Computed values

We ran r2SCAN on a Sn$_{Pd}$ center in B2 PdAl [Pm$\bar{3}$m] (on 1 of 16 sublattice sites) and found that its lattice constant a is 3.075 Å, its mean distance from the doped site to its 8 nearest neighbours is 2.807 Å and its change in volume per atom is 2.294 %.
When AgBi$_{2}$O$_{3}$F(010) surface [P2$_{1}$/m] (film thickness 5.3 Å) is calculated with HSE06, the ionization potential is 5.9 eV.
When NiBiTe(100) surface [Pmn2$_{1}$] (film thickness 11.9 Å) is calculated with PBEsol, the work function is 4.5 eV.
When Y$_{3}$Sc$_{2}$(11$\bar{2}$0) surface [R$\bar{3}$m] (film thickness 6.8 Å) is calculated with HSEsol, the calculated band gap is 0.0 eV.
We ran HISS on MnIr$_{4}$(110) surface [I4/m] (film thickness 4.2 Å) (remark: not the ground state) and found that its calculated band gap is 0.0 eV.
We ran HSE06+D3(BJ) on a 2D slab of Cu$_{2}$Sb$_{2}$Se$_{5}$ [C2/m] (1L) and found that its work function is 5.8 eV.
When a neutral Va$_{O}$ center (site 1 of 2) in Sr$_{3}$MoO$_{6}$ [R$\bar{3}$] (supercell of 40 atoms) is calculated with PBEsol (remark: doubtful: two programs disagree under PBEsol), the largest spin moment on one atom is 0.457 μB.
We ran PBEsol on InBSb2 [P3m1] and found that its lowest optical phonon at the zone centre (negative if imaginary) is 24.86 cm⁻¹.
We ran r2SCAN on WMoC [P-3m1] and found that its lattice constant a is 3.051 Å and its lattice constant c is 9.305 Å.
When Yb$_{2}$Ni$_{4}$AsP$_{3}$ [Amm2] is calculated with HSE06, the density of states within about 0.4 eV of the Fermi level is 0.347 states/eV per atom and the energy of mixing from YbNi2P2 and YbNi2As2 in the I4/mmm structure is 4.351 meV/atom.
When a neutral Va$_{Se}$ center (site 3 of 3) in Ge$_{6}$TeSe$_{5}$ [Cm] (36-atom host supercell, chemical potentials taken from the elemental phases) is calculated with PBEsol, the formation energy is 2.4 eV.
When a (001)-cut slab of Ni$_{2}$PtF$_{8}$ (around 8 Å in thickness, indices relative to the ordered structure's axes) is calculated with HISS (remark: not the ground state), the ionization potential is 9.9 eV.
When CrIr$_{2}$ [P$\bar{6}$2m] is calculated with PBEsol (remark: without LO-TO splitting), the highest zone-center phonon is 335 cm-1.
We ran r²SCAN+rVV10 on Mo4AlSi3Ge4 [Imm2] and found that its volume is 14 Å³/atom.
When a neutral H$_{i}$ center in Ag$_{9}$Cu$_{3}$Sn$_{4}$ [Pm] (supercell of 32 atoms) is calculated with HSE06 (remark: doubtful: the k-mesh, or the interpolation on it, may be too coarse), the density of states within about 0.4 eV of the Fermi level is 0.238 states/eV per atom.
When a neutral Va$_{S}$ center (site 1 of 6) in Ag$_{2}$In$_{2}$SiS$_{6}$ [Cc] (supercell of 44 atoms) is calculated with HSE06, the mean outward shift of the defect site's first shell of neighbours is 0.249 Å and the largest shift of a host atom is 0.908 Å.